Simulation summary

We ran HSE06 on r²SCAN geometries on an O atom (bonded to 1 Ga and 2 Zn; 2.59 Å from the defect) at interstitial H (charge -1; as H on metal; nearest metals Ga at 1.6 Å, Ga at 2.4 Å, In at 2.4 Å, Zn at 2.5 Å and Zn at 3.2 Å) in a-InGaZnO (In:Ga:Zn = 1:1:2) (remark: such values missed their lab check; a learned potential made the glass; usually not the lowest form at this charge) and found that its C_Q (e²qQ/h) of ¹⁷O is 3.82 MHz.
We ran HSE06 on r²SCAN geometries on an O atom (bonded to 2 In and 2 Ga at 1.96 to 2.31 Å) in amorphous indium-gallium oxide (1:1 In:Ga) (quenched structure 2, no defects) (remark: such values missed their lab check; a learned potential made the glass) and found that its C_Q (e²qQ/h) of ¹⁷O is -0.72 MHz.
When an O atom (bonded to 1 In and 2 Ga; 2.89 Å from the defect) at an O vacancy holding one H (charge +1; as H on metal; the missing O was bonded to 2 In and 2 Ga; nearest metals Ga at 1.8 Å, Ga at 2.1 Å, In at 2.5 Å, In at 2.5 Å and Zn at 3.2 Å) in a-InGaZnO (In:Ga:Zn = 4:2:3) is calculated with r2SCAN meta-GGA (remark: such values missed their lab check; a learned potential made the glass; the sign means little, as η is near 1), the C_Q (e²qQ/h) of ¹⁷O is 4.13 MHz and the η (EFG) is 0.94.
When an O atom (bonded to 2 Ga; 3.09 Å from the defect) at an O vacancy (charge +2; the missing O was bonded to 2 In and 1 Zn; nearest metals Zn at 2.0 Å, In at 2.0 Å, In at 2.6 Å, Ga at 3.1 Å and Ga at 3.2 Å) in a-InGaZnO4 obtained at a quenching rate of 270 K ps⁻¹ is calculated with r2SCAN meta-GGA (remark: such values missed their lab check; a learned potential made the glass), the C_Q (e²qQ/h) of ¹⁷O is 4.88 MHz and the η (EFG) is 0.74.